Simulation summary

## LaNiSi in P213
r2SCAN meta-GGA results
distance between the nearest nickel and silicon atoms: 2.25 Å
distance between the nearest lanthanum and nickel atoms: 3.01 Å

## Ba₃CdSb₂O₉ in P-3m1
r2SCAN meta-GGA results
distance between the nearest antimony and oxygen atoms: 1.94 Å
distance between the nearest cadmium and oxygen atoms: 2.24 Å
distance between the nearest barium and oxygen atoms: 2.89 Å

## BaMgSb₂ in I4/mmm
r2SCAN+rVV10 results
distance between the nearest magnesium and antimony atoms: 2.87 Å
shortest Sb–Sb distance: 3.21 Å
distance between the nearest barium and antimony atoms: 3.57 Å

## InNpBr₄ in C2/c
r2SCAN+U results
distance between the nearest neptunium and bromine atoms: 2.85 Å
distance between the nearest indium and bromine atoms: 3.21 Å

## Rb₂SBr₆ in Fm-3m
r2SCAN+rVV10 results
distance between the nearest sulfur and bromine atoms: 2.50 Å
distance between the nearest rubidium and bromine atoms: 3.65 Å

## Cu8AuZn4 in Pmm2
r2SCAN meta-GGA results
distance between the nearest copper and zinc atoms: 2.42 Å
shortest Cu–Cu distance: 2.43 Å
distance between the nearest copper and gold atoms: 2.53 Å

## Ba₂Ag₃Zn in Fmmm
r2SCAN meta-GGA results
distance between the nearest silver and zinc atoms: 2.67 Å
distance between the nearest barium and silver atoms: 3.52 Å

## LiYCl₄ in I4₁/a
r2SCAN meta-GGA results
distance between the nearest lithium and chlorine atoms: 2.37 Å
distance between the nearest yttrium and chlorine atoms: 2.73 Å

## Zr₅In₆ in Immm
r2SCAN meta-GGA results
shortest In–In distance: 2.90 Å
distance between the nearest zirconium and indium atoms: 2.96 Å

## C₁₂H₁₇AlK₄O₁₈ in P-1
r2SCAN+rVV10 results
distance between the nearest hydrogen and oxygen atoms: 0.97 Å
distance between the nearest hydrogen and carbon atoms: 1.09 Å
distance between the nearest carbon and oxygen atoms: 1.24 Å
distance between the nearest aluminum and oxygen atoms: 1.83 Å
distance between the nearest potassium and oxygen atoms: 2.72 Å

## PbMo(BO₃)₂ in R-3
r2SCAN+U results
distance between the nearest boron and oxygen atoms: 1.38 Å
distance between the nearest molybdenum and oxygen atoms: 2.04 Å
distance between the nearest lead and oxygen atoms: 2.56 Å

## VPd₉Bi₂ in P4/mmm
r2SCAN meta-GGA results
shortest Pd–Pd distance: 2.73 Å
distance between the nearest vanadium and palladium atoms: 2.73 Å
distance between the nearest palladium and bismuth atoms: 2.85 Å

## LaRhPdSbAs in P4/nmm
r2SCAN meta-GGA results
distance between the nearest rhodium and arsenic atoms: 2.43 Å
distance between the nearest rhodium and antimony atoms: 2.62 Å
distance between the nearest palladium and arsenic atoms: 2.63 Å
distance between the nearest lanthanum and palladium atoms: 3.26 Å

## K2FeGeTe4 in I-42m
r2SCAN+rVV10 results
distance between the nearest germanium and tellurium atoms: 2.63 Å
distance between the nearest iron and tellurium atoms: 2.65 Å
shortest K–K distance: 3.51 Å

## MgMn₃Te₄ in P-4m2
r2SCAN+rVV10 results
distance between the nearest manganese and tellurium atoms: 2.72 Å
distance between the nearest magnesium and tellurium atoms: 2.78 Å

## Ca₂FeZnN in P4/mmm
r2SCAN meta-GGA results
distance between the nearest iron and nitrogen atoms: 1.84 Å
distance between the nearest calcium and nitrogen atoms: 2.51 Å
distance between the nearest calcium and zinc atoms: 3.11 Å

## Sc₆BiSb₂As₃ in C2/m
r2SCAN meta-GGA results
distance between the nearest scandium and arsenic atoms: 2.74 Å
distance between the nearest scandium and antimony atoms: 2.92 Å
distance between the nearest scandium and bismuth atoms: 2.96 Å

## Cs₂Ho₂HfTe₆ in C2/m
r2SCAN+rVV10 results
distance between the nearest hafnium and tellurium atoms: 2.91 Å
distance between the nearest holmium and tellurium atoms: 3.05 Å
distance between the nearest cesium and tellurium atoms: 3.75 Å

## C₁₂H₁₃N₇O₃ in P-1
r2SCAN+rVV10 results
distance between the nearest hydrogen and nitrogen atoms: 1.02 Å
distance between the nearest carbon and hydrogen atoms: 1.08 Å
distance between the nearest carbon and oxygen atoms: 1.23 Å
distance between the nearest carbon and nitrogen atoms: 1.33 Å

## Cu₂HfSeS₂ in C2/m
r2SCAN meta-GGA results
distance between the nearest copper and sulfur atoms: 2.25 Å
distance between the nearest copper and selenium atoms: 2.36 Å
distance between the nearest hafnium and sulfur atoms: 2.50 Å

## BaCeSe₄ in C2/m
r2SCAN+rVV10 results
shortest Se–Se distance: 2.37 Å
distance between the nearest cerium and selenium atoms: 2.95 Å
distance between the nearest barium and selenium atoms: 3.20 Å

## GdC2 in I4/mmm
r2SCAN meta-GGA results
shortest C–C distance: 1.29 Å
distance between the nearest gadolinium and carbon atoms: 2.49 Å

## CeMnIrSi₂ in I-4m2
r2SCAN meta-GGA results
distance between the nearest iridium and silicon atoms: 2.45 Å
distance between the nearest manganese and silicon atoms: 2.45 Å
distance between the nearest cerium and silicon atoms: 3.11 Å

## Ag₂FeSn₃Se₈ in R-3m
r2SCAN meta-GGA results
distance between the nearest silver and selenium atoms: 2.58 Å
distance between the nearest iron and selenium atoms: 2.62 Å
distance between the nearest tin and selenium atoms: 2.72 Å